| Formula | Symmetry | Method | Result |
|---|---|---|---|
| C14H10Cl2N2O | P-1, #2 | r2SCAN+rVV10 | hole effective mass at 21° from [101] 6.5 m0; effective mass of holes at 21° to the a-axis 11 m0; hole effective mass mh* at 14° from the b* axis 31 m0 |
| Cr2ZnBaO8 | R-3, #148 | r2SCAN meta-GGA | hole effective mass in the ab plane 2.9 m0 |
| CeKSiS4 | P2_1, #4 | r2SCAN+rVV10 | mh* (∥ b) 24 m0 |
| AuSe4S2Cl2 | P-1, #2 | r2SCAN+rVV10 | hole effective mass at 20° from the normal to the ab plane 3.2 m0; hole effective mass at 14° from [1−10] 5.7 m0; hole effective mass at 28° from [110] 15 m0 |
| Cs3BF6 | Cmc2_1, #36 | r2SCAN meta-GGA | hole eff. mass (c direction) 6.7 m0 |
| Zr4AmLa3O14 | R-3m, #166 | r2SCAN meta-GGA | hole effective mass in the ab plane 30 m0; hole eff. mass (c direction) 11 m0 |
| CaZnO2 | Pna21 | r2SCAN meta-GGA | hole eff. mass (c direction) 3.9 m0; effective mass of holes in the a direction 7.2 m0; mh* (∥ b) 7.6 m0 |
| Sr6InCr(BO3)6 | R-3 | r2SCAN+U | hole effective mass in the ab plane 30 m0; hole eff. mass (c direction) 9.4 m0 |
| PbSrGeS4 | P2_1/m, #11 | r2SCAN+rVV10 | mh* (∥ b) 0.69 m0; hole effective mass at 5° from [101] 1.8 m0; hole effective mass at 6° from [10−1] 2.2 m0 |
| C14H4S12 | P-1, #2 | r2SCAN+rVV10 | effective mass of holes at 7° to the a-axis 0.92 m0; hole effective mass at 7° from the normal to the ab plane 4.1 m0; effective hole mass along a direction 13 degrees from the crystallographic b axis 11 m0 |
| GeI4O12 | P-1, #2 | r2SCAN+rVV10 | hole effective mass at 10° from [11−1] 1.1 m0; hole effective mass at 13° from [011] 1.8 m0; effective mass of holes at 16° to the a-axis 5.5 m0 |
| C36H38 | P-1, #2 | r2SCAN+rVV10 | hole effective mass at 2° from [011] 2.9 m0; hole effective mass at 24° from the a* axis 44 m0 |